formula & case & functional & remark & NQCC C_Q for ¹⁷O [MHz] \\
\hline
amorphous InGaZnO$_4$ & O atom (bonded to 1 Ga and 3 Zn at 1.87 to 2.03 Å), defect-free, quenched sample 8 & HSE06 on r2SCAN geometries & such values missed their lab check; a learned potential made the glass & -2.75 \\